First-principles data

| compound | symmetry | system | theory | remark | result |
|---|---|---|---|---|---|
| monoclinic HfO2 | P21/c, no. 14 | interstitial iron, total magnetization (μB): 3 for q = +1, 2 for q = 0 | DFT-HSE06 | - | (+/0) CTL above the VBM 4.73 eV; (+/0) CTL below the CBM 0.99 eV |
| SF6 on α-cristobalite SiO2 (101) with 4.9 F per square nanometre | - | 0.61 intact molecules per nm² | RPBE-D3//r²SCAN+rVV10 | not checked against measurements | adsorption energy (negative if bound) -0.18 eV |